DFT (r2SCAN) run on (110)-oriented InCuAgF6 surface (C2/c), top layer CuF2 (out of CuInF3), then F, InF (out of CuInF3) and Ag2F4 finished: theoretical surface bandgap E_g = 0.22 eV
r2SCAN+rVV10 run on (010)-oriented Ag2TeS3 surface (Cmc21), top layer S, then Te and Ag2S2 finished: theoretical surface bandgap E_g = 1.63 eV